DFT-r2SCAN predicts that Sn solute at the (10-11)[1-210] symmetrical tilt grain boundary in hcp Ru (one solute atom per 0.66 nm²) (remark: this method missed its lab check) has an E_seg,min (from a bulk Ru substitutional site, negative if bound) of -0.23 eV.
DFT-r2SCAN predicts that S at the coincidence interface between Ru(0001) and β-Si3N4(0001) (substituting for Ru 1.2 Å from the interface plane, one solute atom per 1.58 nm², matched at 25:3 surface cells, rotated by 30°, Si3N4 strained by 2.6% and 2.6%) (remark: not checked against measurements; an idealized interface, with no sites tried inside the Si3N4) has a ΔE_seg (bulk Ru substitutional reference, negative = exothermic segregation) of -1.77 eV.